Hg2Zn5S6Se (space group P1), neutral Hg vacancy (next to 4 S), 28-atom cell
functional: PBEsol+D3(BJ)
theoretical widest gap near the Fermi level: 1.154 eV
theoretical gap between filled and empty levels: 0.000 eV